Computed values

The reaction AsH2* → AsH* + H* (decomposition of an adsorbed fragment; the group's H moves to a surface As atom that is three or more bonds from its site, and its As atom bonds to a surface As atom that is three or more bonds from its site) at two bonded surface atoms (Ga-AsH2 and As-H) on otherwise uncovered (110) surface of GaAs (1.35 nm² supercell) was studied in transition-state theory on rev-vdW-DF2//r²SCAN+rVV10 (remark: r2SCAN+rVV10 missed its lab check on barriers; a lower path may exist), where its log10 of the rate constant of crossing the barrier in s⁻¹ (400 °C) equals 2.1, its log10 of the rate constant of crossing the barrier in s⁻¹ (550 °C) equals 4.0 and its log10 of the rate constant of crossing the barrier in s⁻¹ (700 °C) equals 5.4.
MoOF4 adsorbed on clean (110) facet of W (surface cell area 1.13 nm²) was studied in optB88-vdW//r²SCAN+rVV10 (remark: not checked against measurements; the adsorbed molecule has a nearly broken bond), where its molecular adsorption energy (negative if bound) equals -3.60 eV.